{"compound": "rhombohedral germanium(II) telluride", "system": "germanium-site bismuth (Bi_Ge)", "method": "hybrid DFT (HSE06)", "distance from the Bi atom to its nearest neighbour, Te (charge +1) [Å]": 2.96, "displacement of the Bi atom from the lattice site (charge +1) [Å]": 0.05}